| formula | space group | system | method | magnetic moment [μB per atom] |
|---|---|---|---|---|
| (110)-oriented half-Heusler BiNiHo surface | - | slab thickness = 4.5 Å | r²SCAN | 1.33 |
| LiTl2TiCl6 | R-3 | (10-10) surface, 6.0 Å film | GGA-PBEsol | 0.10 |
| (001)-oriented tetragonal Co₄MnGe₆ surface | I4̄2m | slab thickness = 4.3 Å | r²SCAN | 0.63 |
| Ni₈Nb | - | (100) thin film, roughly 11 Å in thickness, a {110} face of the cubic parent, outermost nickel substituted with copper | r²SCAN | 0.15 |
| (112̄0)-oriented trigonal Cu₃Ni₂Pt surface | P3m1 | slab thickness = 3.9 Å | HISS | 0.39 |
| Zn₃Ni₂IrLa₃ | - | (101̄0) thin film, ~12 Å thick, indexed on the ordered crystal's axes, outermost La replaced by Sm | GGA-PBEsol | 0.67 |
| Mn2CoAl2B2 | Cmmm | (100) surface, 7.1 Å film | GGA-PBEsol | 0.55 |
| (100)-oriented monoclinic Co₂Ir₃Ru₂ surface | C2/m | slab thickness = 8.7 Å | r²SCAN | 0.54 |